DFT results

Crystal	Space group	System	Functional	Mean atomic volume [A^3/atom]
TaNbO5	P21/m	-1.5% biaxial strain in the (001) plane	GGA-PBEsol	13.6